{"compound": "TaVW2", "space_group": "Imm2", "method": "r²SCAN", "calculated band gap [eV]": 0.0}
{"compound": "monoclinic ordered In0.25Ga0.75P", "space_group": "Pm", "system": "at 6 GPa", "method": "HSE", "calculated band gap [eV]": 2.0}
{"compound": "triclinic Bi2 Cs2 O5", "space_group": "P1", "method": "HSEsol", "calculated band gap [eV]": 2.5}
{"compound": "Gd2S3-type Sc2O3", "space_group": "Pnma", "method": "r2SCAN+D3(BJ)-ATM", "calculated band gap [eV]": 2.9, "experiment": "Sc2O3 (Ia-3): band gap = 6.0 eV (approximate)"}